According to r2SCAN, tetragonal MgPt₂Zn [No. 139] has a V/N of 14.7 Å³/atom.
According to r2SCAN, trigonal Nb₁₀Ga₆C [No. 162] has a V/N of 16.1 Å³/atom.
According to r2SCAN, BaYb(CN2)Cl2 [Cm] has a V/N of 21.4 Å³/atom.
According to r2SCAN, rhombohedral TlZnF₆ [No. 148] has a V/N of 13.8 Å³/atom.
At the r2SCAN level, monoclinic LiSrGdS₃ [No. 12] shows a V/N of 23.0 Å³/atom.
At the r2SCAN+U level, LiMn(PO4)F [P-1] shows a V/N of 10.8 Å³/atom.
According to r2SCAN, hexagonal CePtCd [No. 189] has a V/N of 23.1 Å³/atom.
According to r2SCAN, monoclinic RhPd₈Ag₂ [No. 12] has a V/N of 15.3 Å³/atom.